Calculated properties

InYSeS (R3m), at 300 K
functional: r2SCAN+rVV10
frequency at which the normalised accumulated lattice thermal conductivity reaches 50%: 36 cm-1
frequency at which the normalised accumulated lattice thermal conductivity reaches 90%: 160 cm-1

Mg2Te2O7 (Cm), at 600 K
functional: r2SCAN
κph ∥ a: 2.6 W/m·K
phonon thermal conductivity along b: 1.9 W/m·K
phonon thermal conductivity parallel to c: 1.8 W/m·K

IrRuInBa3O9 (P6_3mc)
functional: r2SCAN
rms vibrational amplitude of iridium in the c direction at 298 K: 0.056 angstrom
rms vibrational amplitude of iridium in a direction perpendicular to c at 298 K: 0.058 angstrom
rms vibrational amplitude of oxygen in the c direction at 298 K: 0.100 angstrom
rms vibrational amplitude of oxygen in a direction perpendicular to c at 298 K: 0.103 angstrom

magnesium zinc selenide MgZnSe2 (P3m1)
functional: r2SCAN+rVV10 and r2SCAN
longitudinal piezoelectric e constant maximised over direction: 0.25 C/m2
maximum longitudinal piezoelectric strain constant: 5.9 pC/N
max. shear d coefficient: 10.8 pC/N
magnitude of dh: 0.4 pC/N
highest longitudinal piezoelectric coefficient g: 80.8 mV m/N
highest thickness coupling coefficient k_t²: 1.0 %